Computed values

- La8As3PSe4 (space group R-3m), substitutional strontium impurity at the lanthanum site (next to 2 As, 1 P and 3 Se), 1 out of 16: DFT (PBEsol) near-Fermi-level density of states (DOS, window half-width ≈ 0.4 eV) 0.394 states/eV per atom
- VPt3S8 (space group P-3m1): rVV10 near-Fermi-level density of states (DOS, window half-width ≈ 0.4 eV) 0.307 states/eV per atom, DOS spin polarization near EF 65.94 %, highest spin magnetic moment among all atomic sites 1.251 μ_B
- ordered NbTe1.75S0.25 (space group P3m1): r²SCAN+D3(BJ) (remark: doubtful: the cells may differ in a second way, such as a distortion that only some of them made, so their differences needn't come from the stated change) near-Fermi-level density of states (DOS, window half-width ≈ 0.4 eV) 0.701 states/eV per atom, energy relative to the composition-weighted average of NbTe2 and NbS2 in their P-3m1 forms 14.57 meV atom⁻¹
- HfVZrCrN4 (space group Pmm2): AM05 near-Fermi-level density of states (DOS, window half-width ≈ 0.4 eV) 0.489 states/eV per atom, DOS spin polarization near EF 23.75 %, highest spin magnetic moment among all atomic sites 2.508 μ_B
- TiTa5Al2C4 (space group P-3m1), substitutional zirconium impurity at the tantalum site (site 2 of 3), 1 out of 20: DFT (r2SCAN) near-Fermi-level density of states (DOS, window half-width ≈ 0.4 eV) 0.262 states/eV per atom
- Nb5Ge3 (space group Fmmm): HSE12 near-Fermi-level density of states (DOS, window half-width ≈ 0.4 eV) 0.310 states/eV per atom
- Si11C (space group P-4m2), neutral Si vacancy (site 4 of 6), 48-atom cell: DFT (PBEsol) near-Fermi-level density of states (DOS, window half-width ≈ 0.4 eV) 0.159 states/eV per atom
- Ba2VSe4 (space group P2_1/m): DFT (PBEsol) near-Fermi-level density of states (DOS, window half-width ≈ 0.4 eV) 0.415 states/eV per atom, DOS spin polarization near EF 91.89 %, highest spin magnetic moment among all atomic sites 0.966 μ_B